DFT results

At the PBE0@PBE level, In substituting for Zn in MgZnSe2 (P3m1) (1 in 9) (remark: doubtful) shows a net spin moment of the cell of 1 μB.

At the PBE+D3(BJ) level, P at the Se position (PSe) in ZrSn2S5Se (P3m1) (1 in 4) (remark: doubtful: the moment doesn't fit the electron count, so bands are partly filled on this k-mesh) shows a net spin moment of the cell of 0.778 μB and a largest spin moment on one atom of 0.206 μB.